First-principles data

Sn3Si5C8 (P3m1) by OFR2 => electronic density of states near the Fermi level (within about 0.4 eV) 0.193 states/eV per atom